Computed values

crystal  system  functional  remark  result
amorphous multicomponent oxide with In, Ga and Zn cations in a mole ratio of 2:3:1  Ga atom (bonded to 4 O; 3.59 Å from the defect) at interstitial H (charge -1; as H on metal; nearest metals Zn at 1.6 Å, Ga at 1.9 Å, Zn at 2.3 Å, Ga at 2.8 Å and Ga at 3.0 Å)  r²SCAN  such values missed their lab check; a learned potential made the glass; usually not the lowest form at this charge  C_Q(⁷¹Ga) 19.5 MHz; quadrupole asymmetry parameter η 0.51
amorphous oxide of In and Ga in the atomic ratio 1:5  Ga atom (bonded to 4 O; 3.86 Å from the defect) at an O vacancy holding two H (charge +2; as one H on metal and a hydroxyl; the missing O was bonded to 1 In and 3 Ga; nearest metals Ga at 1.9 Å, Ga at 2.2 Å, Ga at 2.3 Å, In at 2.5 Å and Ga at 3.6 Å)  HSE06 on r2SCAN geometries  such values missed their lab check; a learned potential made the glass  C_Q(⁷¹Ga) 29.6 MHz